According to DFT-LDA, KYSSe (space group R3m) has a calculated E_g (direct) of 2.493 eV.
At the r²SCAN level, Cs₂PbClBr₅ (space group I4mm) shows a cell volume per atom of 36.9 A^3/atom.
According to HSE, NiNb (space group P2₁/m) has a DOS within ~0.2 eV of E_F of 0.778 states/eV per atom, a Fermi velocity averaged over the Fermi surface of 3.685 10⁵ m/s, a Voigt–Reuss–Hill shear modulus of 66.70 GPa, an E_Hill of 180.4 GPa, an isotropic Poisson ratio (VRH) of 0.353 and a polycrystalline longitudinal elastic wave velocity v_l of 5.709 km s⁻¹. Measurements on NiNb (amorphous) find a Young's modulus of 130 GPa.
According to HSE, Zr₂N₂Se (space group P3̄m1) has a calculated E_g (direct) of 2.503 eV.
According to HSEsol, Ti2H (space group C2/m) has a calculated energy gap of 0.00 eV.
According to GGA-PBEsol, RuPdP (space group F4̄3m) has a lowest optical phonon frequency at Γ (imaginary shown as negative) of 241.6 cm⁻¹, a λ_ep of 0.195 and a mean free path of electrons at room temperature of 18.98 nm.
According to r²SCAN, Ti₂AuNiAl₂ (space group P6̄m2) has a DOS within ~0.2 eV of E_F of 0.875 states/eV per atom, a Drude ħω_p (rms average over x, y and z) of 4.399 eV, an in-plane Drude plasma frequency of 2.716 eV, an intraband plasma frequency ω_p (E ∥ c) of 6.580 eV, a direction-averaged resistivity scaling figure of merit (ρ_0λ) of 9.580 10⁻¹⁶ Ω m² and an ab-plane ρ × λ of 24.29 10⁻¹⁶ Ω m².
At the PBEsol+SOC level, NaNdSe₂ (space group R3̄m) shows a calculated energy gap of 0.00 eV.
According to SevenNet-0 (machine-learned potential), LiCd₂InS₄ (space group I4̄2m) has an E_form of -0.80 eV/atom.
At the BLYP level, Cs₂Li₂SSe (space group P4mm) shows a calculated energy gap of 2.41 eV.
According to r²SCAN, SiSn (space group P63mc) (-1.5% biaxial strain in the (0001) plane, other dimensions held) has an energy relative to the unstrained structure of 6.507 meV/atom and an average in-plane stress (σ_xx + σ_yy)/2 (tensile > 0) of -2.643 GPa.
According to r²SCAN, Zn₂SSe (space group I4̄2d) (+1% biaxial strain in (110), no Poisson relaxation) (remark: without LO-TO splitting) has a highest Γ-point phonon frequency of 302 cm⁻¹.
At the r²SCAN level, ScAg2Ga2 (space group I4/mmm) (on the lattice of YAg2Ga2) shows a lowest optical phonon frequency at Γ (imaginary shown as negative) of 55.69 cm⁻¹.
According to revTPSS, FeCo2AlC (space group P4/mmm) (-2% biaxial strain in the (100) plane) has a DOS within ~0.2 eV of E_F of 0.493 states/eV per atom, a DOS spin polarization near E_F of -7.01 % and a largest atomic spin magnetic moment of 0.606 Bohr magnetons.
At the GGA-PBEsol level, BeZn3S4 (space group Amm2) shows an E_form of -0.87 eV/atom.
At the OFR2 level, HfZrCO (space group P4/mmm) (on the lattice of HfZrCN) shows a DOS within ~0.2 eV of E_F of 0.357 states/eV per atom and a Fermi velocity averaged over the Fermi surface of 7.501 10⁵ m/s.